Computed values

formula  space group  theory  result
GaPt2BaGe  I4mm, tetragonal  r²SCAN  imaginary part of the interband dielectric function at 3 eV 9.8; imaginary part of the interband dielectric function at 5 eV 5.4
CuPtY2  P21/m, monoclinic  r²SCAN  bare conduction-electron plasma energy Ep 3.84 eV; lowest principal unscreened plasma frequency 2.91 eV; energy of the lowest-lying plasmon 12.46 eV; −ε′/ε″ (633 nm) 0.53; percentage of solar radiation absorbed by an opaque slab 40 %; daylight transmittance of a 10 nm film 40 %
U3CrTl3S8  R-3m, rhombohedral  r2SCAN+rVV10  NN Cr–S separation 2.54 Å; NN U–S separation 2.74 Å; NN Tl–S separation 3.17 Å
ordered Au3Ga0.5Al1.5  P21/m, monoclinic  r²SCAN  N(EF) 0.23 per eV per atom
WLaSr2N4  Pmn21, orthorhombic  r²SCAN  average atomic basin volume of strontium from Bader analysis 19.6 Å3; average atomic basin volume of lanthanum from Bader analysis 28.9 Å3; average atomic basin volume of tungsten from Bader analysis 13.1 Å3; average atomic basin volume of nitrogen from Bader analysis 18.8 Å3
FrHF2  I4/mcm, tetragonal  r²SCAN  theoretical VBM–CBM gap 6.63 eV
Cu3PmS3  R-3, rhombohedral  r²SCAN  splitting of the top two valence bands 0.00 eV
Na3Fr2H5  C2/m, monoclinic  r²SCAN  effective mass of holes at 9° to the ab-plane normal 2.1 mₑ; hole effective mass at 9° from the a axis 4.5 mₑ; mh* along b 5.1 mₑ